At the r2SCAN+rVV10 level, a bilayer of GaSe-type In2SSe (S-In-In-Se from the bottom) with its upper layer shifted 1/6 of the cell's long diagonal from AbbA AbbA stacking (sites lettered from the bottom, anions in capitals, AbbA BccB is at 1/3) (remark: not checked against measurements) shows an energy relative to AbbA BccB stacking of 55.05 meV per unit cell, an interlayer spacing between the facing atomic planes of 3.500 Å and an electrostatic potential step (vacuum above minus below) of 356.8 mV.